[DFT (r2SCAN)] orthorhombic MgCs2H4 in Pnma: electron mass (along a) = 0.59 m_e, electron mass (along b) = 0.61 m_e, electron mass (along c) = 1.6 m_e
[DFT (r2SCAN)] YSnF7 in P21: electron mass (at 3° from [10−1]) = 0.79 m_e, electron mass (along b) = 0.81 m_e, electron mass (at 15° from [101]) = 0.95 m_e
[DFT (r2SCAN)] Ga2GeO5 in Pnnm: electron mass (along c) = 0.31 m_e, electron mass (along b) = 0.33 m_e, electron mass (along a) = 0.33 m_e
[r2SCAN+U+rVV10] monoclinic NiHg2F8 in C2/m: electron mass (along b) = 1.4 m_e, electron mass (at 24° from [101]) = 1.4 m_e
[r2SCAN+rVV10] Cs2ZnS2 in Ibam: electron mass (along c) = 0.28 m_e, electron mass (along a) = 0.30 m_e, electron mass (along b) = 0.31 m_e
[r2SCAN+rVV10] monoclinic SiAs in C2/m: electron mass (at 11° from the normal to the ab plane) = 0.27 m_e, electron mass (along b) = 0.41 m_e, electron mass (at 11° from a) = 0.76 m_e
[r2SCAN+rVV10] triclinic ZrTlPS5 in P-1: electron mass (at 4° from b) = 0.53 m_e, electron mass (at 14° from [10−1]) = 4.5 m_e, electron mass (at 21° from the normal to the bc plane) = 7.9 m_e
[DFT (r2SCAN)] monoclinic IrCuCa3O6 in C2/c: electron mass (at 44° from c) = 14 m_e, electron mass (along b) = 21 m_e, electron mass (at 44° from the normal to the bc plane) = 36 m_e
[r2SCAN+rVV10] Sc2IBr3 in C2/m: electron mass (along b) = 1.0 m_e
[r2SCAN+U] orthorhombic MoSrO3 in Ibam: electron mass (along c) = 0.52 m_e, electron mass (along b) = 10 m_e, electron mass (along a) = 11 m_e
[r2SCAN+rVV10] monoclinic GaI2 in C2/m: electron mass (at 3° from the normal to the bc plane) = 0.26 m_e, electron mass (at 3° from c) = 0.41 m_e, electron mass (along b) = 0.64 m_e
[r2SCAN+rVV10] triclinic C12H32S2Si4 in P-1: electron mass (at 9° from [01−1]) = 1.1 m_e, electron mass (at 26° from the normal to the ac plane) = 1.6 m_e, electron mass (at 15° from a) = 2.2 m_e
[r2SCAN+rVV10] hexagonal Ag2Ba2AsP in P-6m2: electron mass (in the ab plane) = 0.43 m_e, electron mass (along c) = 1.2 m_e
[DFT (r2SCAN)] SrP2O6 in P21/c: electron mass (along a) = 0.52 m_e, electron mass (along b) = 0.53 m_e, electron mass (normal to the ab plane) = 0.55 m_e
[DFT (r2SCAN)] monoclinic RbCsGeO3 in C2/m: electron mass (normal to the bc plane) = 0.41 m_e, electron mass (along c) = 0.42 m_e, electron mass (along b) = 0.45 m_e
[DFT (r2SCAN)] rhombohedral Ca3PbC4O12 in R32: electron mass (in the ab plane) = 7.1 m_e, electron mass (along c) = 5.6 m_e
[DFT (r2SCAN)] trigonal BaCN2 in P3_121: electron mass (in the ab plane) = 0.70 m_e, electron mass (along c) = 0.78 m_e
[r2SCAN+rVV10] tetragonal NbFr2OCl5 in I4mm: electron mass (in the ab plane) = 1.5 m_e, electron mass (along c) = 11 m_e
[DFT (r2SCAN)] trigonal Ta2HgRa3O9 in P-3m1: electron mass (in the ab plane) = 0.71 m_e, electron mass (along c) = 0.82 m_e
[r2SCAN+rVV10] tetragonal UP4S12 in I4_1/a: electron mass (in the ab plane) = 45 m_e
[r2SCAN+rVV10] Ba5As2PO in Cmc21: electron mass (along c) = 0.92 m_e, electron mass (along a) = 7.1 m_e, electron mass (along b) = 12 m_e
[DFT (r2SCAN)] tetragonal Sn2RhCoTi2Li2 in P-4m2: electron mass (in the ab plane) = 4.4 m_e, electron mass (along c) = 2.3 m_e
[r2SCAN+U] CrRuF6 in R-3: electron mass (in the ab plane) = 24 m_e, electron mass (along c) = 42 m_e
[DFT (r2SCAN)] BaSeO3 in P21/c: electron mass (at 9° from the normal to the bc plane) = 0.51 m_e, electron mass (along b) = 1.8 m_e, electron mass (at 9° from c) = 3.1 m_e